Calculated properties

| compound | system | functional | remark | adsorption energy for molecular (undissociated) adsorption, negative if favourable [eV] |
|---|---|---|---|---|
| Cu2O(100) slab with 5.6 bridge-bonded OH per nm² (native Cu oxide model) | tricarbonyl(trimethylenemethane)ruthenium adsorbed on a full inhibitor layer of 3-hexyne (bound by hexyne + H* → C6H11*; 2.8 per nm²), A = 1.43 nm² per cell | optB88-vdW//r2SCAN+rVV10 | not checked against measurements | -0.66 |